Simulation summary

Compound & Symmetry & Method & Result \\
\hline
F6LiMo & R-3 & r²SCAN & formation energy -2.86 eV per atom \\
GeHfTe3 & R-3 & r²SCAN+rVV10 & theoretical lowest direct bandgap 0.51 eV \\